In substituting for Nb in NbHfO4 in P-4m2 (substitution level 1/4) was studied in MACE-MPA-0 (machine-learned potential), where its substitution energy equals 0.04 eV.